Simulation summary

At the MACE-MPA-0+D3(BJ) (machine-learned potential) level, GaAl3N4 (gallium aluminum nitride) in Cm (-1.5% equibiaxial strain in (001)) shows a volume of 10.5 A^3/atom.

According to DFT-PBEsol, Ta5TiC6 (tantalum titanium carbide) in Cmmm (uniaxial strain ε = -1.5% along [100]) (remark: doubtful) has a near-Fermi-level density of states (DOS, window half-width ≈ 0.4 eV) of 0.300 states/eV per atom.

According to PET-OMat-S (machine-learned potential), Co2Cu intermetallic in P-3m1 (-1.5% equibiaxial strain in (0001)) has a strain energy per atom of 6.357 meV atom⁻¹ and a half-trace of the in-plane stress tensor (compression negative) of -6.260 GPa.

According to DFT-PBEsol, MgBiVO5 (magnesium bismuth vanadium oxide) in P21/c (+0.8% equibiaxial strain in (001)) has a longest center-to-vertex distance in the V coordination polyhedron of 1.736 Å and a strain perpendicular to the (001) plane of -0.691 %.

Measurements on SiC (phase not stated) find a bulk modulus of 220 GPa (approximate). At the GFN1-xTB (tight binding) level, wurtzite silicon carbide shows a bulk modulus K of 203 GPa.

At the DFT-PBEsol level, Pb2SnZrO6 (lead tin zirconium oxide) in P4/mmm shows a volume of 13.9 A^3/atom.

According to DFT (r2SCAN), WP2 in C2/m has an E_f of -0.38 eV per atom.

In the lab, unstrained ZnSe (F-43m) shows a density of 5.27 g/cm³ (Irtran 4). According to DFT-PBEsol, 6H-zinc selenide (uniaxial strain ε = -1.5% along [1-100]) has a length of lattice vector a of 3.941 Å, a cell length c of 19.58 Å, a density of 5.403 g/cm³, an average nearest-neighbor distance of 2.428 Å, a min. Se–1NN distance of 2.427 Å and a longest center-to-vertex distance in the Se coordination polyhedron of 2.442 Å.

According to PBE0@PBE, Li4TeO5 in P-1 (-4.5% equibiaxial strain in (010)) has a calculated bandgap energy of 5.60 eV.

At the PBE0 level, SrPbPI in Pmm2 (on the lattice of BaPbPI) shows a calculated bandgap energy of 1.25 eV.

At the DFT-PBE level, CdZnS2 (cadmium zinc sulfide) in P3m1 (-3.6% axial strain along [0001] at fixed cross-section) shows a strain energy per atom of 11.54 meV atom⁻¹ and an applied uniaxial stress (σ > 0 for tension) of -4.334 GPa.

At the BLYP+D3 level, spinel zinc indate in Fd-3m (+1% equibiaxial strain in (001)) shows a calculated smallest direct gap of 1.169 eV.

At the DFT (r2SCAN) level, EuSrAsI in R3m (+6.75% shear strain between [1-100] and [0001]) shows a largest local magnetic moment (spin contribution) of 6.554 μB.

At the DFT (r2SCAN) level, MoZrS4 (molybdenum zirconium sulfide) in Cmmm (under 3 GPa pressure) shows a near-Fermi-level density of states (DOS, window half-width ≈ 0.2 eV) of 0.727 states/eV per atom.

At the DFT (r2SCAN) level, PdCoOSe in R3m (uniaxial strain ε = -1.5% along [0001]) shows a calculated bandgap energy of 0.00 eV.

At the HSE03 level, Tl2LiScF6 (thallium lithium scandium fluoride) in Fm-3m (under 6 GPa pressure) shows a calculated bandgap energy of 5.15 eV.